First-principles data

Q: What does MS0 give for TlLiHgTe<sub>2</sub> (I-4m2) (remark: doubtful)?
A: The CBM effective mass is 0.13 m_0.

Q: What does r2SCAN meta-GGA give for BaSrCo<sub>2</sub>O<sub>6</sub> (P4/mmm) (initial symmetry P4/m)?
A: The atomic volume is 11.5 Å3/atom.

Q: What does HSE06 hybrid DFT give for Nb<sub>10</sub>Si<sub>7</sub> (P-31m) (remark: without LO-TO splitting)?
A: The highest-frequency Γ mode without LO–TO splitting is 448 cm⁻¹.

Q: What does SevenNet-0 (machine-learned potential) give for RuCo<sub>2</sub>AgCu<sub>4</sub> (R-3m)?
A: The atomic volume is 12.8 Å3/atom.

Task: estimate the HSE06+D3 result for PICl<sub>6</sub> (P-42<sub>1</sub>m).
Answer: computed minimum direct energy gap 3.456 eV

Q: What does optPBE-vdW give for Au<sub>2</sub>CoSn (F-43m)?
A: The near-Fermi-level density of states (DOS, window half-width ≈ 0.2 eV) is 0.869 states/eV per atom, the average v<sub>F</sub> is 3.297 10⁵ m/s, the spin polarization ratio near the Fermi energy is -61.25 % and the maximum site-projected spin moment is 1.332 Bohr magnetons.

Task: estimate the optB86b-vdW result for MgHgPt<sub>3</sub>Si (R3m).
Answer: near-Fermi-level density of states (DOS, window half-width ≈ 0.2 eV) 0.192 states/eV per atom

Q: What does DFT (PBEsol) give for LiLuH4 (I41/a)?
A: The median optical transition energy is 5.999 eV and the hole conductivity effective mass (directional harmonic mean) is 0.734 m_0.

Q: What does HSE06 hybrid DFT give for Tl2PdS2 (Cmc21) (on the lattice of K2PdS2)?
A: The computed band gap E<sub>g</sub> is 0.62 eV.

Q: What does OFR2 give for Rb<sub>2</sub>MoOCl<sub>5</sub> (I4mm) (biaxial ε<sub>∥</sub> = +1%, (110) plane) (remark: doubtful)?
A: The hole conductivity effective mass (directional harmonic mean) is 2.393 m_0.

Task: estimate the PET-MAD-S 1.6 (machine-learned potential) result for BaCaMg4Bi4 (Cmme).
Answer: isotropic shear modulus μ (Hill approximation) 9.62 GPa, isotropic Young's modulus in the Voigt–Reuss–Hill (VRH) scheme 26.52 GPa, Voigt-Reuss-Hill Poisson ratio ν<sub>VRH</sub> 0.378, polycrystalline longitudinal sound velocity 2.873 km/s, polycrystalline shear wave velocity 1.273 km/s and Θ<sub>D</sub> (elastic) 136.1 K

Q: What does PET-MAD-S 1.6 (machine-learned potential) give for Sc6SnTe4S (C2/m)?
A: The isotropic shear modulus μ (Hill approximation) is 37.18 GPa, the isotropic Young's modulus in the Voigt–Reuss–Hill (VRH) scheme is 92.62 GPa, the Voigt-Reuss-Hill Poisson ratio ν<sub>VRH</sub> is 0.245, the polycrystalline longitudinal sound velocity is 4.554 km/s, the polycrystalline shear wave velocity is 2.645 km/s and the Θ<sub>D</sub> (elastic) is 301.9 K.

Task: estimate the DFT (PBEsol) result for antifluorite lithium telluride (Fm-3m).
Answer: isotropic shear modulus μ (Hill approximation) 18.84 GPa, isotropic Young's modulus in the Voigt–Reuss–Hill (VRH) scheme 45.94 GPa, elastic modulus C<sub>11</sub> 48.14 GPa, elastic modulus C<sub>12</sub> 16.81 GPa and elastic modulus C<sub>44</sub> 21.32 GPa

Task: estimate the rVV10 result for SnMoS<sub>2</sub>Se<sub>2</sub> (Pm) (P = 8 GPa).
Answer: computed band gap E<sub>g</sub> 0.00 eV

Q: What does DFT-LDA give for Nb3Si2 (P4/mbm) (remark: doubtful: the average over energy may be far from the value at the Fermi level itself, and can even change the other way)?
A: The near-Fermi-level density of states (DOS, window half-width ≈ 0.2 eV) is 0.701 states/eV per atom.

Task: estimate the r2SCAN meta-GGA result for Y2Pt3PdSn2 (P3m1).
Answer: density 11.40 g/cm³, ⟨d<sub>NN</sub>⟩ 2.796 Å, cell length a 4.533 Å, c 9.060 Å and average Sn-site bond length (6 nearest neighbors) 2.736 Å

Q: What does DFT-LDA give for Sn3Cd3Se5Te (P3m1) (on the lattice of Sn3Ge3Se5Te)?
A: The computed band gap E<sub>g</sub> is 0.00 eV.

Task: estimate the HSE06 hybrid DFT result for Ru2In3Pb (Pmma) (remark: doubtful: it includes the strain energy of another functional's geometry).
Answer: E − E(Fmmm ordering) 8.230 meV per atom

Task: estimate the MACE-MPA-0 (machine-learned potential) result for BaSn2 (P6/mmm).
Answer: elastic modulus C<sub>11</sub> 43.87 GPa, elastic modulus C<sub>12</sub> 47.52 GPa, elastic modulus C<sub>13</sub> 9.77 GPa, elastic modulus C<sub>33</sub> 35.65 GPa and elastic modulus C<sub>44</sub> 12.77 GPa

Task: estimate the r2SCAN meta-GGA result for Cd<sub>2</sub>Zn<sub>4</sub>S<sub>2</sub>TeSe<sub>3</sub> (Cm) (uniaxial strain ε = -2% along [001]).
Answer: atomic volume 24.3 Å3/atom

Q: What does r2SCAN meta-GGA give for Mn<sub>3</sub>B (Pnma) (fixed Mn<sub>3</sub>C cell)?
A: The ⟨d<sub>NN</sub>⟩ is 2.008 Å and the average B-site bond length (6 nearest neighbors) is 2.016 Å.

Q: What does SevenNet-0 (machine-learned potential) give for Y<sub>2</sub>AuPt<sub>3</sub> (P4mm)?
A: The elastic modulus C<sub>44</sub> is 15.05 GPa, the Voigt-Reuss-Hill Poisson ratio ν<sub>VRH</sub> is 0.399, the polycrystalline longitudinal sound velocity is 3.286 km/s, the polycrystalline shear wave velocity is 1.347 km/s and the Θ<sub>D</sub> (elastic) is 167.6 K.

Q: What does r²SCAN+rVV10 give for Re<sub>3</sub>Se<sub>2</sub>Te<sub>4</sub> (P-6m2)?
A: The computed band gap E<sub>g</sub> is 0.00 eV.

Task: estimate the SCAN result for Zr<sub>2</sub>TiWSi<sub>4</sub> (Pm).
Answer: computed band gap E<sub>g</sub> 0.00 eV